a Sc$_5$GeS$_4$(110) slab (I4/m, No. 87) (11.7 Å film) was studied in r2SCAN, where its surface energy equals 0.93 J/m2.